substitutional Mo on the Ni site at the Σ5(310)[001] symmetric tilt grain boundary of CsCl-type NiAl, 1.29 solutes per nm² of boundary / DFT-r2SCAN / shortest Mo-Al distance: 2.63 Å / shortest Mo-Ni distance: 2.84 Å / expansion normal to the boundary, relative to the clean one: 0.07 Å
θ-CuAl2 (101)[010] STGB containing Mo substituted for Cu, 4.34 solutes per nm² of boundary / DFT-r2SCAN (remark: a lower structure of the clean boundary exists; the solute changed the boundary's structure) / shortest Mo-Al distance: 2.57 Å / shortest Mo-Cu distance: 2.98 Å / Bader charge of the Mo solute: -2.56 e / expansion normal to the boundary, relative to the clean one: 0.13 Å
L12 Al3Sc Σ5 (210)[001] STGB containing Mo substituted for Al, 0.89 solutes per nm² of boundary / DFT-r2SCAN / shortest Mo-Al distance: 2.66 Å / shortest Mo-Sc distance: 2.93 Å / expansion normal to the boundary, relative to the clean one: -0.02 Å